DFT results

Sr2Ti3O8 in C2/m by HSE06 -> theoretical direct band gap 4.67 eV, theoretical SOC-corrected band gap 4.49 eV
Ca5Mn4O9 in Cm by HSE06 -> theoretical direct band gap 3.92 eV
C17H11NO in P-1 by r2SCAN+rVV10 -> theoretical direct band gap 2.27 eV
Tb2Ti2O5S2 in I4/mmm by GW (G0W0@r2SCAN) (remark: 4f levels left out) -> theoretical direct band gap 2.51 eV, quasiparticle weight at the valence band maximum 0.78, quasiparticle renormalization factor Z at the CBM 0.74
Ba3Sc2NpO9 in P-3m1 by HSE06 -> theoretical direct band gap 3.63 eV
Cd5SeS4 in R3m by HSE06 -> theoretical direct band gap 1.71 eV, theoretical SOC-corrected band gap 1.59 eV, theoretical smallest direct gap including spin–orbit coupling (SOC) 1.59 eV
NiAl2S4 in P4122 by HSE06 -> theoretical direct band gap 2.82 eV
LiTaF6 in R-3 by HSE06 -> theoretical direct band gap 8.71 eV, theoretical SOC-corrected band gap 8.53 eV, theoretical smallest direct gap including spin–orbit coupling (SOC) 8.59 eV
RhSi2O(PO4)3 in P321 by HSE06 -> theoretical direct band gap 4.38 eV, theoretical SOC-corrected band gap 4.37 eV
Li3MnFe2(BO3)3 in P1 by HSE06 -> theoretical direct band gap 3.58 eV
Sr3EuN2I2 in P3m1 by HSE06 -> theoretical direct band gap 1.62 eV
Ra2CaOsO6 in Fm-3m by HSE06 -> theoretical direct band gap 1.07 eV